We ran PBE on BiSi2NbO8 (I-4m2) (uniaxial strain ε = +1.5% along [001]) and found that its mean atomic volume is 11.9 Å3/atom.
We ran PET-MAD-S 1.6 (machine-learned potential) on La2Ru6SiGe3 (P-6m2) (-1.2% equibiaxial strain in (0001)) and found that its strain energy per atom is 3.215 meV per atom and its average in-plane normal stress (+ tensile, − compressive) is -2.541 GPa.
We ran PBE on ordered Zr0.5Ti0.5Se2 (P-4m2) (remark: doubtful: the gap is so narrow that the bands may be crossed or inverted) and found that its computed smallest direct gap is 0.120 eV.
When TiO2 (Fd-3m) (+3% (001) biaxial strain, out-of-plane dimension fixed) is calculated with PBE, the lowest zone-center optical phonon frequency (negative if imaginary) is 133.9 cm-1, the mean electronic dielectric constant ε_∞ is 3.291, the long-wavelength refractive index n_∞ averaged over polarisation directions is 1.814 and the birefringence Δn (n_e − n_o) is -0.030. Measurements on unstrained TiO2 (anatase, I41/amd) find a refractive index of 2.54 (at 550 nm). Measurements on unstrained TiO2 (rutile, P42/mnm) find an electronic permittivity of 7.37 (weighted mean over directions) and a size of the birefringence of 0.287 (mean value).
When a 2D sheet of ZrPtS4 (in-plane uniaxial ε = +1%, ⊥ shortest lattice translation) is calculated with SevenNet-0 (machine-learned potential), the strain energy per atom is 0.376 meV per atom and the 2D uniaxial stress σ (positive in tension) is 0.327 N/m.
We ran HSE03 on a 2D sheet of ordered W0.5Mo0.5O3 (under an in-plane biaxial strain of +0.75%) (remark: doubtful) and found that its CBM depth below vacuum is 6.94 eV.
We ran r²SCAN on TaPO5 (C2/c) (-3.6% biaxial strain in the (100) plane) and found that its computed bandgap is 4.24 eV.
When HfZrSnSe6 (P3m1) is calculated with GW (G₀W₀@PBE), the computed smallest direct gap is 1.600 eV.